{"formula": "orthorhombic copper aluminum ditelluride", "sg": "Pna21, orthorhombic", "case": "H at an interstitial site", "xc": "the study of a defect (r2SCAN, against HSE06's band edges)", "defect's formation energy in mid-gap, under the growth that favours it [eV]": 1.28}
{"formula": "orthorhombic indium(I) iodide", "sg": "Pnma, orthorhombic", "case": "H at an interstitial site", "xc": "the study of a defect (r2SCAN, against HSE06's band edges)", "defect's formation energy in mid-gap, under the growth that favours it [eV]": 1.49}
{"formula": "orthorhombic B2AsP", "sg": "Pna21, orthorhombic", "case": "H at an interstitial site", "xc": "the study of a defect (r2SCAN+rVV10, against HSE06's band edges)", "defect's formation energy in mid-gap, under the growth that favours it [eV]": 2.81}
{"formula": "tetragonal Cu4PSe4I", "sg": "I-4, tetragonal", "case": "H at an interstitial site", "xc": "the study of a defect (r2SCAN, against HSE06's band edges)", "defect's formation energy in mid-gap, under the growth that favours it [eV]": 1.64}
{"formula": "cubic strontium aluminum niobate", "sg": "Fm-3m, cubic", "case": "Na incorporated on the Sr sublattice", "xc": "the study of a defect (r2SCAN, against HSE06's band edges, with one trapped carrier's self-interaction removed)", "defect's formation energy in mid-gap, under the growth that favours it [eV]": -0.09}
{"formula": "LiNbO3-type zinc metatitanate", "case": "H at an interstitial site", "xc": "the study of a defect (r2SCAN, against HSE06's band edges, with one trapped carrier's self-interaction removed)", "defect's formation energy in mid-gap, under the growth that favours it [eV]": 0.49}
{"formula": "tetragonal Be2Si2C3", "sg": "P-4m2, tetragonal", "case": "H at an interstitial site", "xc": "the study of a defect (r2SCAN, against HSE06's band edges)", "defect's formation energy in mid-gap, under the growth that favours it [eV]": 1.36}
{"formula": "monoclinic (COS)(CO2)7", "sg": "P21, monoclinic", "case": "N incorporated on the O sublattice", "xc": "the study of a defect (r2SCAN+rVV10, against HSE06's band edges)", "defect's formation energy in mid-gap, under the growth that favours it [eV]": 3.06}
{"formula": "trigonal CaInS2Cl", "sg": "P3m1, trigonal", "case": "Sr incorporated on the Ca sublattice", "xc": "the study of a defect (r2SCAN+rVV10, against HSE06's band edges, with one trapped carrier's self-interaction removed)", "defect's formation energy in mid-gap, under the growth that favours it [eV]": 0.43}
{"formula": "half-Heusler TiIrSb", "sg": "F-43m, cubic", "case": "H at an interstitial site", "xc": "the study of a defect (r2SCAN, against HSE06's band edges)", "defect's formation energy in mid-gap, under the growth that favours it [eV]": 1.71}
{"formula": "monoclinic Al2Si2O7", "sg": "C2/c, monoclinic", "case": "Cu at an interstitial site", "xc": "the study of a defect (r2SCAN, against HSE06's band edges)", "defect's formation energy in mid-gap, under the growth that favours it [eV]": 2.42, "mid-gap cost of interstitial Cu from its element [eV]": 2.42}
{"formula": "Be4Si4SbAs7", "sg": "P1", "case": "interstitial H", "xc": "the study of a defect (r2SCAN, against HSE06's band edges)", "defect's formation energy in mid-gap, under the growth that favours it [eV]": 1.71}